(210)-oriented As4Ba4Ti surface in P-43n, No. 218, terminated by BaAs (out of Ba5As) over 3 Ba (out of Ba5As), BaAs, BaAs5, Ti, Ba5As (out of Ba5As2) and Ba2As5, from the bulk band edges by r²SCAN+rVV10 → VBM depth below vacuum 3.3 eV
(110)-oriented CoO4PdZn surface in Imma, No. 74, terminated by Zn over CoPdO4, from the bulk band edges by hybrid DFT (HSE06) → VBM depth below vacuum 5.7 eV